DFT results

Within DFT (r2SCAN), orthorhombic CuTmO2 (space group Pnnm) is found to have an energy of the self-trapped hole level above the valence band maximum of 1.67 eV and a hole self-trapping energy of 0.70 eV.
triclinic Cu3Gd11CeSrO24 (space group P1) was studied in hybrid DFT (HSE06) (remark: the magnetic order is undecided), where its net magnetic moment μ equals 0.17 μ_B/atom.
rhombohedral Fe2Mn8V9(11-20) surface (space group R-3m) was studied in DFT (r2SCAN), where its work function Φ equals 4.52 eV.
monoclinic Sn2LiNaN2 (space group Pm) was studied in r2SCAN+rVV10, where its density ρ equals 4.99 g/cm³, its energy relative to competing phases equals 35 meV per atom and its E_coh equals 3.47 eV/atom.
Within DFT (r2SCAN), tetragonal SnMg2GeN4 (space group I-4) is found to have a density ρ of 4.80 g/cm³, an energy relative to competing phases of 34 meV per atom and an E_coh of 4.30 eV/atom.
Within DFT (r2SCAN), rhombohedral V2Ca3O8 (space group R-3c) is found to have a formation energy from the elements of -3.09 eV/atom. When V2Ca3O8 (R3c) is measured, the formation enthalpy is -3782.5 kJ/mol, or -3.0156 eV/atom (298 K).
orthorhombic Pt2Ni9W (space group Immm) was studied in DFT (r2SCAN), where its atomic volume equals 11.8 Å³ per atom.
Li2Ti4Cu3 (space group I4/mmm) was studied in r2SCAN+rVV10, where its density ρ equals 4.81 g/cm³, its energy relative to competing phases equals 56 meV per atom, its E_coh equals 3.97 eV/atom and its N(EF) equals 0.45 per eV per atom.